Calculated properties

Compound; Symmetry; Case; Functional; Remark; Result
ordered Cd0.4Zn0.6Se0.4Te0.6 (010); Cm, No. 8; 8.6 Å film; GGA-PBEsol; -; γ_surf 0.32 J m⁻²
AlCdSbS; R3m, No. 160; -; GGA-PBEsol; -; bulk modulus B 55 GPa
CuO2Br; -; (11-20)-oriented slab, about 9 Å thick (on the ordered crystal's own axes), with Co for the outermost Cu; r²SCAN; doubtful; electron work function 5.96 eV
Ni3Pt4Fe2 (110); C2/m, No. 12; 10.2 Å film; HSE; -; magnetic moment 1.26 Bohr magnetons per atom
CoSBr; C2/m; sheet, 2 layers; DFT-LDA; -; cleaving energy 0.29 J m⁻²
AlZn2Ba2; C2/m, No. 12; -; r²SCAN; -; "unit cell dimension a 11.51 Å; unit-cell edge length b 5.037 Å; c lattice constant 11.64 Å; mass density 4.815 g cm⁻³; mean NN distance 2.928 Å; conventional-cell β 117.9 deg"
Mg4SnSiO8; C2/m; neutral Si interstitial, 28-atom cell, from the pure elements; HSE; -; defect formation enthalpy ΔHf 4.54 eV
SnCd2O4; Pbam, No. 55; substitutional Si on the O site (Si_O) (5-fold site), 1 in 16; MACE-MPA-0 (machine-learned potential); -; ΔE_sub 5.46 eV
Ta2CS2; C2/m; -; HSE06+D3(BJ); -; density of states N(E) averaged over approximately EF ± 0.4 eV 0.202 states/eV per atom
Cr2Ti2C3 (10-11); R-3m, No. 166; 7.6 Å film; GGA-PBEsol; -; "mean NN distance 1.928 Å; distance between the top and bottom atomic planes of the slab 6.120 Å; minimum nearest-neighbour distance 1.818 Å"
YSc3Ni4; R-3m; (10-10) surface, 3.8 Å film; r²SCAN+rVV10; -; theoretical band-gap energy 0.00 eV
wolframite-type TaScO4; P2/c, No. 13; substitutional Mo on the Ta site (Mo_Ta), 1 in 4; HSE; doubtful: it includes the strain energy of another functional's geometry; ΔE_sub 4.15 eV
Ni2Cu2PdSc; Imm2, No. 44; -; HSE; doubtful: it includes the strain energy of another functional's geometry; formation enthalpy -0.36 eV/atom
InNbTaC (11-20); P-6m2, No. 187; 7.9 Å film; HSE; -; theoretical band-gap energy 0.00 eV
cubic ZnTe; -; substitutional C on the Zn site (C_Zn), 1 in 16; HSE; -; ΔE_sub 6.26 eV
YGeS; I4/mmm; -; GGA-PBEsol; -; lowest zone-centre optic mode frequency (negative when imaginary) 72.22 1/cm
PtMg2Sr; R3m, No. 160; substitutional In on the Mg site (In_Mg) (site 2 of 2), 6.25% In; MS-B86bl; -; density of states N(E) averaged over approximately EF ± 0.4 eV 0.545 states/eV per atom
SnPdAg4; C2, No. 5; -; GGA-PBEsol; -; average volume per atom 17.1 Å³/atom
ordered Ba0.5Sr1.5SnO4; Amm2, No. 38; -; rigid-ion Morse (force field); -; elastic Debye temperature θD 404.1 K
Bi3SbSeTe5; Imm2, No. 44; -; GGA-PBEsol; -; density of states N(E) averaged over approximately EF ± 0.4 eV 0.602 states/eV per atom
InAu2Y; -; (110)-oriented slab, about 7 Å thick, with Hg for the outermost Au; HISS; -; theoretical band-gap energy 0.00 eV
FeLiCs2Cl6; -; (110)-oriented slab, about 14 Å thick, with F for the outermost Cl; DFT-LDA; -; VBM depth below vacuum 5.99 eV
CdZnS2; I-42d; (110) surface, 7.9 Å film; DFT-LDA; -; VBM depth below vacuum 6.23 eV
Pb6SSe2Te3; P1; Bi substituting for Te (site 2 of 3), 1 in 6; HSE; -; "theoretical maximum gap around the Fermi energy 0.409 eV; theoretical gap between the highest occupied and lowest unoccupied levels 0.000 eV"
Mg2YPd4Al; R-3m; (11-20) surface, 6.8 Å film; HISS; doubtful: it includes the strain energy of another functional's geometry; γ_surf 1.13 J m⁻²
Al12RhRu; Amm2, No. 38; neutral interstitial N atom (N_i), 28-atom cell, from the pure elements; GGA-PBEsol; -; defect formation enthalpy ΔHf -1.61 eV
Mn2ZrLiSe6; P-3m1, No. 164; neutral missing Se atom (v_Se) (next to 3 Zr), 30-atom cell, from the pure elements; PET-OMat-S (machine-learned potential); doubtful: it includes the strain energy of another functional's geometry; defect formation enthalpy ΔHf 2.71 eV
ordered Mg0.25Cd0.75S0.25Te0.75 (11-20); P3m1, No. 156; 6.7 Å film; HSE; -; VBM depth below vacuum 5.98 eV
HfZr4CN4; I4mm; -; HSE; doubtful; density of states N(E) averaged over approximately EF ± 0.4 eV 0.232 states/eV per atom
PdIrHfSc; F-43m, No. 216; neutral Hf-on-Pd antisite defect (Hf_Pd), 32-atom cell; MS1; -; density of states N(E) averaged over approximately EF ± 0.4 eV 0.745 states/eV per atom
Ni2PtFe6Mn; P4mm, No. 99; -; r²SCAN; -; "unit cell dimension a 2.668 Å; c lattice constant 17.45 Å"
MnNi2Al3; -; (110) film, about 8 Å thick, with Ga for the outermost Al; GGA-PBEsol; -; "density of states N(E) averaged over approximately EF ± 0.2 eV 0.484 states/eV per atom; spin polarization around the Fermi energy -4.04 %; highest spin moment of any atom 3.096 Bohr magnetons"